Calculated properties

GAM gives In2Al2P3Sb in Cm (remark: doubtful) a hole effective mass m$_h$* harmonically averaged over directions of 0.225 m_0. r2SCAN-L predicts that Sn$_3$Cd$_2$O$_8$ in C2/m (remark: doubtful) has a hole effective mass m$_h$* harmonically averaged over directions of 3.281 m_0. TASK predicts that Si2H7NS in Cc (+1.5% biaxial strain in the (001) plane, other dimensions held) (remark: doubtful) has a hole effective mass m$_h$* harmonically averaged over directions of 2.056 m_0. r²SCAN gives TiPbGe$_2$O$_7$ in C2 a hole effective mass m$_h$* harmonically averaged over directions of 1.628 m_0. WC gives BiSr$_2$I in Imma a hole effective mass m$_h$* harmonically averaged over directions of 0.181 m_0. GGA-PBEsol predicts that Mg4ZnCdO6 in C2 (+2% uniaxial strain along [010], other dimensions held) has a hole effective mass m$_h$* harmonically averaged over directions of 0.929 m_0, an energy relative to the unstrained structure of 3.177 meV atom⁻¹ and a tension-positive uniaxial stress of 5.476 GPa. GLLB-SC predicts that ordered Si$_{0.5}$Ge$_{0.5}$O$_2$ in I-4 (remark: doubtful) has a hole effective mass m$_h$* harmonically averaged over directions of 5.792 m_0. r2SCAN+D4 predicts that C$_{28}$H$_{12}$F$_4$N$_4$O$_2$S$_2$ in P-1 (external pressure of 3 GPa) (remark: doubtful) has a hole effective mass m$_h$* harmonically averaged over directions of 0.983 m_0. r2SCAN+D3(BJ) gives C$_4$H$_4$N$_8$ in P2$_1$/c (external pressure of 1 GPa) (remark: doubtful) a hole effective mass m$_h$* harmonically averaged over directions of 3.400 m_0. rVV10 predicts that GeBi$_2$Te$_4$ in R-3m ((10-10) in-plane biaxial strain of +2%) has a hole effective mass m$_h$* harmonically averaged over directions of 0.157 m_0, an energy relative to the unstrained structure of 4.862 meV atom⁻¹ and an average in-plane normal stress (+ tensile, − compressive) of 1.112 GPa. rev-vdW-DF2 predicts that PdO$_2$F$_2$ in P-1 (remark: doubtful) has a hole effective mass m$_h$* harmonically averaged over directions of 3.556 m_0. GGA-PBEsol gives Al$_6$N$_5$As in R3 ((0001) in-plane biaxial strain of -0.5%) a hole effective mass m$_h$* harmonically averaged over directions of 0.794 m_0, an energy relative to the unstrained structure of 0.711 meV atom⁻¹ and an average in-plane normal stress (+ tensile, − compressive) of -1.837 GPa. mBEEF predicts that Al$_7$NSb$_6$ in I-4m2 has a hole effective mass m$_h$* harmonically averaged over directions of 0.239 m_0. r2SCAN+D3(BJ) predicts that C$_4$H$_5$N$_3$O$_5$ in P-1 (remark: doubtful) has a hole effective mass m$_h$* harmonically averaged over directions of 3.455 m_0. GGA-PBEsol gives Al$_2$Si$_2$O$_7$ in P2$_1$/m a hole effective mass m$_h$* harmonically averaged over directions of 1.892 m_0. HLE17 predicts that TlAgNaPO$_4$ in I-4 (fixed KNaTlPO$_4$ cell) has a hole effective mass m$_h$* harmonically averaged over directions of 2.719 m_0. r²SCAN predicts that Tl4MnSnF12 in R-3m (-0.5% biaxial strain in the (0001) plane) has a hole effective mass m$_h$* harmonically averaged over directions of 2.137 m_0, a largest on-site spin moment of 2.766 μ_B, an energy relative to the unstrained structure of 0.184 meV atom⁻¹ and an average in-plane normal stress (+ tensile, − compressive) of -0.150 GPa. SCAN+rVV10 predicts that lanthanum copper oxysulfide (LaCuOS) in P4/nmm has a hole effective mass m$_h$* harmonically averaged over directions of 0.874 m_0. WC predicts that anticotunnite dilithium oxide ((100) in-plane biaxial strain of +3%) has a hole effective mass m$_h$* harmonically averaged over directions of 1.536 m_0. r²SCAN predicts that ScCsTe$_2$ in P6$_3$/mmc has a hole effective mass m$_h$* harmonically averaged over directions of 0.383 m_0, a G$_{Hill}$ of 18.61 GPa, an isotropic Young's modulus in the Voigt–Reuss–Hill (VRH) scheme of 46.67 GPa, a second-order elastic constant C$_{11}$ of 52.73 GPa and a second-order elastic constant C$_{12}$ of 19.69 GPa. r2SCAN+rVV10 predicts that CTe2 in P42/mnm (at 2 GPa) (remark: doubtful) has a hole effective mass m$_h$* harmonically averaged over directions of 0.347 m_0. GGA-PBEsol gives Li$_5$NBr$_2$ in Immm (remark: doubtful) a hole effective mass m$_h$* harmonically averaged over directions of 4.367 m_0. r²SCAN gives MgPbS$_2$ in P3m1 (external pressure of 2 GPa) a hole effective mass m$_h$* harmonically averaged over directions of 0.618 m_0. r²SCAN gives AgK$_5$As$_2$ in R-3m (remark: doubtful) a hole effective mass m$_h$* harmonically averaged over directions of 2.889 m_0. DFT-LDA gives Al$_6$Se$_5$S in P3m1 ((0001) in-plane biaxial strain of +3%) a hole effective mass m$_h$* harmonically averaged over directions of 0.523 m_0. GGA-PBEsol gives Sr2AlNbO6 in Fm-3m (remark: doubtful) a hole effective mass m$_h$* harmonically averaged over directions of 1.133 m_0. rev-vdW-DF2 predicts that Cu$_2$N$_2$C$_2$SO in Pm (remark: doubtful) has a hole effective mass m$_h$* harmonically averaged over directions of 1.137 m_0. LAK predicts that HfBaSb$_2$O$_8$ in C2/m (fixed BaHfAs$_2$O$_8$ cell) (remark: doubtful) has a hole effective mass m$_h$* harmonically averaged over directions of 2.574 m_0. vdW-DF2 predicts that TlCdCrCl6 in P312 has a hole effective mass m$_h$* harmonically averaged over directions of 3.590 m_0 and a largest on-site spin moment of 2.760 μ_B. r2SCAN+rVV10 predicts that CrBrI$_2$ in Amm2 (remark: not the ground state; doubtful) has a hole effective mass m$_h$* harmonically averaged over directions of 1.219 m_0. rev-vdW-DF2 predicts that ReVMo$_2$S$_8$ in Imm2 has a hole effective mass m$_h$* harmonically averaged over directions of 0.887 m_0. r²SCAN gives NaBrF in I4/mmm (fixed NaClF cell) a hole effective mass m$_h$* harmonically averaged over directions of 0.947 m_0.